Mn on a Si site at the Si-terminated NiSi2(111)/Ti-terminated TiN(111) coincidence interface, substitutional solute on the Si sublattice at 2.3 Å from the interfacial plane, 0.88 nm² per solute, 7:12 supercell matching, rotation 10.9°, in-plane strain in TiN of -2.8% and -2.8%
functional: r²SCAN
remark: not checked against measurements; an idealized interface, with no sites tried inside the TiN; the solute relaxes over 1 Å off that site
ΔE_seg from a substitutional site in bulk NiSi2 (negative = attractive): 0.72 eV

substitutional Cu on the Ni sublattice at the Σ5 (310)/[001] STGB in fluorite NiSi2, Ni-site substitution at the loosest site, GB area per solute 0.92 nm²
functional: r²SCAN
remark: not checked against measurements
ΔE_seg from a substitutional site in bulk NiSi2 (negative = attractive): -0.79 eV

Si-site Sb at the coincidence heterointerface of NiSi2(111) and cubic (3C) SiC(111) with both surfaces terminated by Si, Γ = 1/1.13 atoms/nm², 9:13 interface supercell, twisted by 13.9°, SiC lattice strained 2.9% and 2.9%
functional: r²SCAN
remark: not checked against measurements; an idealized interface, with no sites tried inside the SiC
minimum segregation energy over all sites, relative to a substitutional site in bulk NiSi2 (negative if bound): -0.93 eV

Cl substituting for Si at the coincidence interface of Si-terminated NiSi2(111) with Ta-terminated WC-type TaN(0001), one solute atom per 0.88 nm², matched at 7:12 surface cells, rotated by 10.9°, TaN strained by -1% and -1%
functional: r²SCAN
remark: not checked against measurements; an idealized interface, with no sites tried inside the TaN
minimum segregation energy over all sites, relative to a substitutional site in bulk NiSi2 (negative if bound): -1.11 eV